Calculated properties

Rb2NiTe2 (space group Immm), +1% axial strain in the [010] direction by MACE-MPA-0 (machine-learned potential) => lowest optical phonon at the zone centre (negative if imaginary) 43.31 cm⁻¹
WMoS2Se2 (space group P-6m2) by PBEsol+D3(BJ)-ATM => lowest optical phonon at the zone centre (negative if imaginary) 36.02 cm⁻¹
B2 nickel monoaluminide (space group Pm-3m), -2.4% axial strain along [001] at fixed cross-section by EAM (force field) => lowest optical phonon at the zone centre (negative if imaginary) 335.6 cm⁻¹
ordered Mg0.5Zn0.5O (space group R-3m), (0001) biaxial strain, ε = +1.5% by PET-OMat-S (machine-learned potential) => lowest optical phonon at the zone centre (negative if imaginary) 149.0 cm⁻¹
ScBi2GaO6 (space group R-3), on the lattice of ScBi2AlO6 by PBEsol => lowest optical phonon at the zone centre (negative if imaginary) 92.91 cm⁻¹, mean electronic relative permittivity 6.674, long-wavelength refractive index (mean over directions) 2.583, birefringence (extraordinary less ordinary index) -0.136
HfO2 (space group P42/nmc) by PBE => lowest optical phonon at the zone centre (negative if imaginary) 55.93 cm⁻¹
InSi2VO8 (space group I-4m2) by PET-MAD-S 1.6 (machine-learned potential) => lowest optical phonon at the zone centre (negative if imaginary) 126.1 cm⁻¹
ZrPtGe (space group F-43m) by PBEsol => lowest optical phonon at the zone centre (negative if imaginary) 177.2 cm⁻¹, mean electronic relative permittivity 17.29, long-wavelength refractive index (mean over directions) 4.158, birefringence (extraordinary less ordinary index) 0.000
PdAg3Co2Sn2 (space group Pm) by PET-OMat-S (machine-learned potential) => lowest optical phonon at the zone centre (negative if imaginary) 60.51 cm⁻¹
CaAl2 (space group P6/mmm), P6/mmm symmetry prior to optimization by PET-MAD-S 1.6 (machine-learned potential) => lowest optical phonon at the zone centre (negative if imaginary) 138.5 cm⁻¹
nickeline (NiAs) (space group P63/mmc) by AM05 => lowest optical phonon at the zone centre (negative if imaginary) 123.5 cm⁻¹
NaLaHf2Se6 (space group Amm2) by MACE-MPA-0 (machine-learned potential) => lowest optical phonon at the zone centre (negative if imaginary) -45.09 cm⁻¹
lonsdaleite germanium, (0001) biaxial strain, ε = +1.2% by rev-vdW-DF2 => lowest optical phonon at the zone centre (negative if imaginary) 47.52 cm⁻¹
wurtzite zinc(II) sulfide (space group P63mc) by PW91 => lowest optical phonon at the zone centre (negative if imaginary) 84.27 cm⁻¹
ordered InP0.5As0.5 (space group P-4m2) by RPBE => lowest optical phonon at the zone centre (negative if imaginary) 55.59 cm⁻¹
TiNbAl4 (space group Amm2) by PET-OMAD-S (machine-learned potential) => lowest optical phonon at the zone centre (negative if imaginary) 166.8 cm⁻¹
ordered Sb2Se0.5Te2.5, sheet by PBE => lowest optical phonon at the zone centre (negative if imaginary) 34.97 cm⁻¹
KScHf2O6 (space group Amm2) by MACE-MPA-0+D3(BJ) (machine-learned potential) => lowest optical phonon at the zone centre (negative if imaginary) 82.60 cm⁻¹
K2S3 (space group Cmc21), -1.5% biaxial strain in the (001) plane by PBEsol => lowest optical phonon at the zone centre (negative if imaginary) 61.82 cm⁻¹
NiCuAl3 (space group I4mm) by PET-OMat-S (machine-learned potential) => lowest optical phonon at the zone centre (negative if imaginary) 87.48 cm⁻¹
Cu6AlSn (space group Pmm2) by SevenNet-0 (machine-learned potential) => lowest optical phonon at the zone centre (negative if imaginary) 72.85 cm⁻¹
zirconium oxide (ZrO2) (space group Pca21) by r2SCAN => lowest optical phonon at the zone centre (negative if imaginary) 121.4 cm⁻¹, mean electronic relative permittivity 5.040, long-wavelength refractive index (mean over directions) 2.245; vs lab value: ZrO2 (phase not stated): refractive index = 2.16 (at 589.3 nm, average over directions); ZrO2 (tetragonal, P42/nmc): electronic permittivity = 4.9 (average over directions)
SiGe (space group P1), at 10 GPa by Tersoff (force field) (remark: doubtful: it relaxed to a cell whose proportions differ from the given one's by over 8%) => lowest optical phonon at the zone centre (negative if imaginary) 104.2 cm⁻¹
ordered WSe1.75Te0.25 (space group Cm) by PET-OMat-S+D3(BJ) (machine-learned potential) => lowest optical phonon at the zone centre (negative if imaginary) 21.15 cm⁻¹
PbAg2O2 (space group I41/amd) by r2SCAN => lowest optical phonon at the zone centre (negative if imaginary) -216.8 cm⁻¹
ordered Al0.75In0.25 (space group I4/mmm) by r2SCAN => lowest optical phonon at the zone centre (negative if imaginary) 132.8 cm⁻¹
copper aluminum telluride (CuAlTe2) (space group P3m1), (0001) biaxial strain, ε = -1% by PET-MAD-S 1.6+D3(BJ) (machine-learned potential) => lowest optical phonon at the zone centre (negative if imaginary) 40.94 cm⁻¹
Pd3Au3In2 (space group R-3m) by MACE-MPA-0 (machine-learned potential) => lowest optical phonon at the zone centre (negative if imaginary) 42.88 cm⁻¹
NbSiC2 (space group P63mc) by PET-MAD-S 1.6 (machine-learned potential) => lowest optical phonon at the zone centre (negative if imaginary) 93.46 cm⁻¹
ZrGeSi2O8 (space group P3m1) by PET-OMat-S (machine-learned potential) => lowest optical phonon at the zone centre (negative if imaginary) -125.5 cm⁻¹
NbSe2, sheet, +2.4% biaxial strain in its plane by PBE => lowest optical phonon at the zone centre (negative if imaginary) 116.5 cm⁻¹
Zn2SSe (space group P-4m2), +0.5% biaxial strain in the (001) plane by PBE => lowest optical phonon at the zone centre (negative if imaginary) 81.09 cm⁻¹